DFT results

compound & space group & system & method & result \\
\hline
PbSe$_3$ & P2$_1$/m & - & HSE06 with spin–orbit coupling & Seebeck coefficient S (undoped, DOS scattering, 300 K) -345 μV K⁻¹; Seebeck coefficient S (undoped, DOS scattering, 600 K) -168 μV K⁻¹; Seebeck coefficient S (undoped, DOS scattering, 900 K) -80 μV K⁻¹ \\
tetragonal tantalum oxyphosphate & - & mobile electrons & HSE06 with spin–orbit coupling & peak thermoelectric power factor per relaxation time at room temperature 22 ×10¹⁰ W/(m K² s); peak thermoelectric power factor per relaxation time at 600 K 47 ×10¹⁰ W/(m K² s); peak thermoelectric power factor per relaxation time at 900 K 64 ×10¹⁰ W/(m K² s) \\